amorphous Ge27Sb22Te51 / r²SCAN with HSE06's shift (remark: a learned potential made the glass) / n at 1550 nm 5.043